Au4InBi (R3), -3% uniaxial strain along [0001] | DFT (LDA) | V/N: 19.7 A^3/atom
Ga$_4$As$_3$Sb (R3m) | DFT (LDA) | calculated bandgap: 0.00 eV; vs measured: GaAs0.75Sb0.25 (alloy, F-43m): band gap = 1.08 eV (film, 300 K, photoemission)
TaSiC2 (R3m) | PET-OMat-S (machine-learned potential) | lowest optical-branch frequency at the BZ center (negative for an imaginary mode): 141.7 cm⁻¹
In3GaSe4 (P3m1) | revPBE+D3(BJ) (remark: doubtful: it includes the strain energy of another functional's geometry) | E$_{form}$: -0.46 eV atom⁻¹